a-Si4O5N2, reaction Si-O + H2 → Si-H + H-O of one molecule with one Si-O bond, one site selected for a low-lying transition state and product, d(Si–O) = 1.65 Å, ∠Si–O–Si = 91°, attacked Si with 2 O and 2 N neighbors, leaving O with 2 Si / rev-vdW-DF2 on r²SCAN+rVV10 geometries (remark: not checked against measurements; a learned potential made the glass) / energy of the molecular precursor state relative to the gas-phase molecule plus the empty glass 0.62 eV
a-HfSiO4, reaction Si-O + HBr → Si-Br + H-O of one molecule with one Si-O bond, attack on Si bonded to 4 O, cleaving one typical 1.62 Å bond to O that bridges 2 Si at 138° / rev-vdW-DF2 on r²SCAN+rVV10 geometries (remark: not checked against measurements; a learned potential made the glass; the search is unsure in glasses with a metal) / energy of the molecular precursor state relative to the gas-phase molecule plus the empty glass 0.31 eV
phosphosilicate glass with one P to eight Si (modelled as Si32P4O74), reaction P-O + H2S → P-SH + H-O of one molecule with one P-O bond, at one 1.58 Å bond picked as typical, with the attacked P bonded to 4 O, and the leaving O to 2 P at an angle of 132° to the bond / r²SCAN+rVV10 (remark: not checked against measurements; the glass is a bond-switching model) / energy of the molecular precursor state relative to the gas-phase molecule plus the empty glass 0.30 eV
SiO2 (amorphous, ordinary density, from bond switching), reaction Si-O + HCl → Si-Cl + H-O of one molecule with one Si-O bond, one bond selected for low ETS, r = 1.62 Å, CN(attacked Si) = 4 O, CN(leaving O) = 2 Si, θ(Si–O–Si) = 122° / rev-vdW-DF2 on r²SCAN+rVV10 geometries (remark: not checked against measurements; the glass is a bond-switching model) / energy of the molecular precursor state relative to the gas-phase molecule plus the empty glass 0.01 eV
a-Hf2Si2O5N2, reaction Si-N + HBr → Si-Br + H-N of one molecule with one Si-N bond, at one 1.75 Å bond picked for a low transition state and as typical, with the attacked Si bonded to 2 O and 2 N, and the leaving N to 3 Si at angles of 110° and 120° to the bond / PBE0-D3(BJ) on r²SCAN+rVV10 geometries (remark: not checked against measurements; a learned potential made the glass; other bonds change too; the search is unsure in glasses with a metal) / energy of the molecular precursor state relative to the gas-phase molecule plus the empty glass 1.28 eV
borophosphosilicate glass with three B and two P to 14 Si (modelled as Si28B6P4O75), reaction B-O + CH3OH → B-OCH3 + H-O of one molecule with one B-O bond, at one 1.35 Å bond picked for a low product, with the attacked B bonded to 3 O, and the leaving O to 1 B and 1 Si at an angle of 155° to the bond / r²SCAN+rVV10 (remark: not checked against measurements; the glass is a bond-switching model) / energy of the molecular precursor state relative to the gas-phase molecule plus the empty glass -0.75 eV
amorphous hydrogenated silicon carbide (a-SiC:H) containing 42 at.% hydrogen (Si40C44H60 model), reaction Si-CH3 + CH3OH → Si-OCH3 + CH4 of one molecule with one Si-CH3 bond, at a representative 1.86 Å Si–C bond, with the attacked Si coordinated by 4 C, and the leaving C by 3 H and 1 Si at 107°, 113° and 114° to that bond / PBE0-D3(BJ) on r²SCAN+rVV10 geometries (remark: not checked against measurements; the glass is a bond-switching model) / energy of the molecular precursor state relative to the gas-phase molecule plus the empty glass 0.22 eV
amorphous Y2Si2O7, reaction Si-O + HF → Si-F + H-O of one molecule with one Si-O bond, at one 1.67 Å bond picked as typical, with the attacked Si bonded to 4 O, and the leaving O to 2 Si at an angle of 123° to the bond / r²SCAN on r²SCAN+rVV10 geometries (remark: not checked against measurements; a learned potential made the glass; the search is unsure in glasses with a metal) / energy of the molecular precursor state relative to the gas-phase molecule plus the empty glass -0.85 eV
amorphous Si30B8O72 (borosilicate glass, 4 B : 15 Si), reaction Si-O + NH3 → Si-NH2 + H-O of one molecule with one Si-O bond, at one 1.62 Å bond selected for a low transition-state energy, attacked Si coordinated by 4 O, leaving O by 1 B and 1 Si, Si–O–B angle 126° / rev-vdW-DF2 on r²SCAN+rVV10 geometries (remark: not checked against measurements; the glass is a bond-switching model) / energy of the molecular precursor state relative to the gas-phase molecule plus the empty glass -0.14 eV
amorphous Al3O3N, reaction Al-N + H2 → Al-H + H-N of one molecule with one Al-N bond, at one 1.85 Å bond picked as typical, with the attacked Al bonded to 2 O and 2 N, and the leaving N to 4 Al at angles of 85°, 107° and 125° to the bond / rev-vdW-DF2 on r²SCAN+rVV10 geometries (remark: not checked against measurements; a learned potential made the glass; the search is unsure in glasses with a metal) / energy of the molecular precursor state relative to the gas-phase molecule plus the empty glass 1.53 eV
a-Si2N2O, reaction Si-O + CH3OH → Si-OCH3 + H-O of one molecule with one Si-O bond, for one representative 1.64 Å Si–O bond, attacked Si coordinated by 1 O and 3 N, leaving O by 2 Si, Si–O–Si angle 114° / PBE0-D3(BJ) on r²SCAN+rVV10 geometries (remark: not checked against measurements; a learned potential made the glass; other bonds change too) / energy of the molecular precursor state relative to the gas-phase molecule plus the empty glass 1.29 eV
a-SiOCN (11 at.% H, Si40O40N18C10H14 supercell), reaction Si-C + HCl → Si-Cl + H-C of one molecule with one Si-C bond, one bond chosen as representative, 1.88 Å long, coordination 2 O + 2 C at the attacked Si and 2 H + 2 Si at the leaving C, angles to the bond at that C 106°, 107°, 120° / r²SCAN on r²SCAN+rVV10 geometries (remark: not checked against measurements; the glass is a bond-switching model) / energy of the molecular precursor state relative to the gas-phase molecule plus the empty glass -0.20 eV
a-As2Se3, reaction Se-Se + H2 → Se-H + H-Se of one molecule with one Se-Se bond, bond length 2.36 Å at one typical site, Se under attack bonded to 1 Se and 1 As, leaving Se to 1 Se and 1 As, inclined 108° to the bond / PBE0-D3(BJ) on r²SCAN+rVV10 geometries (remark: not checked against measurements; a learned potential made the glass) / energy of the molecular precursor state relative to the gas-phase molecule plus the empty glass 0.38 eV